DFT-r2SCAN predicts that monoclinic Li5TaO5 [C2/m, No. 12] has a lattice thermal conductivity along a at 300 K by the Boltzmann equation in r2SCAN of 3.78 W/(m K), a lattice thermal conductivity along b at 300 K by the Boltzmann equation in r2SCAN of 7.82 W/(m K), a lattice thermal conductivity along c at 300 K by the Boltzmann equation in r2SCAN of 3.77 W/(m K), a free path beyond which half of the heat is carried at 300 K by the Boltzmann equation in r2SCAN of 18.1 nm, a mean lattice thermal conductivity with one isotope of each element at 300 K by the Boltzmann equation in r2SCAN of 5.13 W/(m K) and a share of the heat-carrying phonons' scattering that is by four-phonon collisions at 300 K by the Boltzmann equation in r2SCAN of 13.3 %.
DFT-r2SCAN predicts that rhombohedral HgZnO2 [R-3m, No. 166] has a density of 9.20 g/cm³, an energy above competing phases of 58 meV/atom and a cohesive energy of 2.87 eV/atom.